When a Ga atom (bonded to 5 O at 1.89 to 2.10 Å) in amorphous phase of InGaZnO4 (3 K/ps quench) (sample 1, generated by quenching, no defect introduced) is calculated with HSE06 on r2SCAN geometries (remark: such values missed their lab check; a learned potential made the glass), the NQCC C_Q for Ga-71 is -11.8 MHz.